Computed values

- FrGe$_{2}$F$_{5}$ (space group I4/mmm): MS0 hole mass (harmonic mean over directions) 0.536 m_e